Simulation summary

formula & space group & system & functional & remark & result \\
\hline
baddeleyite (zirconium(IV) oxide) & - & C at the O position next to Ti at the Zr position, charge -1, spin 1/2, on the O site with 4 Zr at a mean 2.21 Å, about C1 symmetry, nucleus: O with 3 Zr at 2.10 to 2.23 Å and 1 Ti at 2.42 Å, 2.66 Å from the atom with the most spin & r2SCAN on HSE06 geometries & this charge is never the stable one; in a test radical the isotropic part was over 25% off the all-electron value & ¹⁷O isotropic hyperfine coupling constant -16.1 MHz; anisotropic part b of the ¹⁷O hyperfine interaction (A∥ = a$_{iso}$ + 2b) -4.24 MHz \\
hafnium(III) nitride (HfN) & No. 225 & vacancy-assisted Zr migration, on Hf's site, paired with a vacancy of Hf, rich limits set by the pure elements or spontaneous vacancies, ignoring other compounds & RPBE on r2SCAN geometries & the same calculation in r2SCAN missed its lab check; diffusion in real samples may be far faster & activation energy of diffusion with equilibrium vacancies, Hf-rich 5.20 eV; activation energy of diffusion with equilibrium vacancies, N-rich 4.44 eV \\
a single Co adatom on monolayer MoSe2 & - & - & transition-state theory on rev-vdW-DF2 with r2SCAN+rVV10's prefactor & the same calculation in r2SCAN+rVV10 missed its lab check on barriers; assumes that the spin changes freely along the path & single-path hopping rate in the most favorable direction at 25 °C 3.4e-06 s⁻¹; single-path hopping rate in the most favorable direction at 100 °C 0.022 s⁻¹; single-path hopping rate in the most favorable direction at 250 °C 520 s⁻¹; single-path hopping rate in the most favorable direction at 400 °C 140000 s⁻¹ \\
reaction CuCl* + Si(CH3)3* → Cu* + SiCl(CH3)3* on Cu(111) & - & - & rev-vdW-DF2 & this method missed its lab check; the path's real top is probably higher; only an estimate, as no saddle converged & activation energy E$_{a}$ (reference: reactants adsorbed separately) 1.59 eV \\
GaF$_{3}$(01$\bar{1}$2) with an extra GaF$_{3}$ formula unit & - & ligand transfer F* + Hacac → acac* + HF, which hands acac to the added Ga atom (originally bonded to 6 F), 2.01 nm² cell & r2SCAN+rVV10 & this method missed its lab check on barriers; a bond has opened before the start, over an unknown barrier; a higher saddle may lie on the way; the barrier may be largely the molecule's release from another site; the product has a lower form & effective barrier including desorption, defined as the largest rise from any state to a later state 1.66 eV \\
Si(001)-(2×1) with spectator H adatoms and a single Ga atom buried directly below the reaction site & - & reaction B2H6(g) → BH3* + BH3(g) (dissociative adsorption) at the two atoms of one dimer (bare Si and bare Si), 2.36 nm² cell & rev-vdW-DF2//r2SCAN+rVV10 & r2SCAN+rVV10 missed its lab check on barriers; a lower path may exist; no saddle was found; the path ends above the lowest product, and the step's own rise may be far lower & energetic span of the reaction path, desorption included (largest rise from any state to a later one) 1.37 eV \\
α-cristobalite SiO2(101) with 4.9 single silanols per nm² & - & reaction Zn-O-H* + SiCl4 → Zn-O-SiCl3* + HCl (next cycle's ligand exchange; following O-H* + ZnMe2 → O-ZnMe* + CH4 and then O-ZnMe* + H2O → O-Zn(OH)* + CH4; the grafted Zn is bonded to one O and one OH of the surface), 1.63 nm² cell & r2SCAN+rVV10 & this method missed its lab check on barriers; a higher saddle may lie on the way; other bonds change too & reaction barrier measured from an intermediate 1.24 eV; saddle-point energy relative to the reactant asymptote -0.24 eV; reverse reaction barrier, measured from an intermediate 1.28 eV \\
diffusion of the interstitial F along the (112)[1-10] symmetric tilt grain boundary in C11b MoSi2 & - & - & DFT-PBEsol & not checked against measurements; some host atoms leave their sites in the lowest form; not relaxed in its magnetic state & defect formation energy at the boundary minus that of the same defect in bulk MoSi$_{2}$ -3.22 eV \\
EtOH adsorbed on bare 4H-SiC(11-20) & - & coverage 0.93 per nm², reacted: split into C2H5O (on Si) and H (on C), 1 O-H bond opened & HSE06-D3//r2SCAN+rVV10 & the same calculation in r2SCAN+rVV10 missed its lab check; other products may be lower & energy change on reactive adsorption of the gas-phase molecule (negative if exothermic) -3.48 eV \\
tetragonal rutile tin(IV) oxide & - & Sb at the Sn position next to Zn at the Sn position, charge 0, spin 1/2, about Cs symmetry, nucleus: Sb with 6 O at 1.94 to 2.03 Å, part of the defect, 4.99 Å from the atom with the most spin & r2SCAN on HSE06 geometries & - & C$_{Q}$(¹²¹Sb) -63.9 MHz; spin density integrated over the atom's Voronoi cell 0.000 electrons \\
amorphous In-Zn-O with In:Zn = 1:3 & - & O atom (bonded to 2 In and 2 Zn; 3.47 Å from the defect) at an O vacancy holding one H (charge -1; as H on metal; the missing O was bonded to 3 In and 1 Zn; nearest metals In at 1.6 Å, In at 2.0 Å, Zn at 2.3 Å, In at 2.7 Å and In at 3.6 Å) & HSE06 on r2SCAN geometries & such values missed their lab check; a learned potential made the glass; it may ionize in a larger cell; metals trap two of the electrons, and in HSE06 such forms are almost never as stable as charge +1 & ¹⁷O quadrupolar coupling constant C_Q 1.66 MHz \\
near-interface Si dangling bond backed by three N, Si$_{3}$N$_{4}$ on the polar faces of Al$_{0.25}$Ga$_{0.75}$N & - & 1.0 Å into the amorphous Si3N4 from interface 2, the N face, (000-1), of Al0.25Ga0.75N against Si3N4, total charge 0, reaction: Si-H + HF → Si-F + H2 & r2SCAN+rVV10 & one path at one site in one model; not checked against measurements & ΔE‡ (forward) 1.89 eV; reverse barrier 1.74 eV; energy change of the reaction (products minus reactants) 0.15 eV \\